Ta2NbSi6 in C222, +1.2% uniaxial strain along [010]; PBEsol; a-axis lattice constant: 4.758 Å; lattice constant b: 8.363 Å; c-axis lattice parameter: 6.554 Å; density: 7.938 g/cc; nearest-neighbor distance averaged over all atoms: 2.569 Å; shortest Ta–neighbor distance in the first coordination shell: 2.605 Å